DFT results

With HSE06, we obtain for IrBa in R-3m (remark: doubtful: it includes the strain energy of another functional's geometry) a ΔH_f of -0.23 eV per atom.

Calculations on SrZnBiF in P4/nmm with BEEF-vdW yield a calculated E_gap of 0.00 eV.

Calculations on the MoTa4(101) surface in I4/mmm (9.5 Å thick layer) with HSE06 (remark: doubtful: it includes the strain energy of another functional's geometry) yield a γ_surf of 3.03 J/m2.

Calculations on the (11-20) surface of CaAuSb in P63mc (9.3 Å film) with TASK yield an electron affinity of 2.60 eV.

Calculations on RbLi2F3 in I4/mmm with MS-B86bl yield an electron effective mass m* of 0.59 mₑ.

With PBEsol, we obtain for the ordered Mg0.5Zn0.5Te(110) surface in I-42d (20.0 Å thick layer) a γ_surf of 0.35 J/m2.

With HSE06@PBE, we obtain for a (010) surface slab of KCNS (around 13 angstroms thick, outermost sulfur swapped out for selenium) a calculated E_gap of 5.14 eV.

With r2SCAN, we obtain for the Pd_Au defect in CuAu in Pmma (site fraction 1/16) a unit-cell edge length a of 4.501 angstrom, a b lattice parameter of 2.802 angstrom, a c of 4.582 angstrom, a mean dopant-site bond length (CN = 12) of 2.727 angstrom and a ΔV/V (per-atom volumes) of -0.600 %.

With PBEsol, we obtain for a neutral Si-on-Ni antisite in CoNi3Si4 in R3 (32-atom cell, from the pure elements) a formation energy of 3.95 eV.

Calculations on LaO2 in Amm2 with HISS yield a calculated E_gap of 5.04 eV.

With HSE06, we obtain for Pd2NpGe2 in I4/mmm a calculated E_gap of 0.00 eV.

Calculations on the Mn_Mg defect in Al3Ag4MgCa2 in P-4m2 (site fraction 1/4) with PET-OMat-S (machine-learned potential) yield a ΔE_sub of 0.94 eV.

With BEEF-vdW, we obtain for the Cs_Ba defect (8-fold site) in tribarium silicate (Ba3SiO5) in I4/mcm (site fraction 1/12) (remark: doubtful: the moment doesn't fit the electron count, so bands are partly filled on this k-mesh) a M_tot per cell of 0.738 μ_B and a largest atomic spin magnetic moment of 0.278 μ_B.

With r2SCAN, we obtain for the neutral v_Ti defect (site 1 of 2) in CrVTi4N6 in C2/m (24 atoms/cell) (remark: doubtful) an average outward displacement of the defect's nearest neighbors of 0.074 angstrom and a displacement d_max of the most displaced host atom of 0.093 angstrom.

Calculations on potassium trifluorostannate(II) (KSnF3) in R-3 with r2SCAN yield a ΔH_f of -2.69 eV per atom.

With r2SCAN, we obtain for the neutral Mg_Ag defect in Ag2Mg6Ba in P4/mmm (36 atoms/cell) a density of electronic states g(E) within roughly 0.4 eV on either side of the Fermi level of 0.479 states/eV per atom.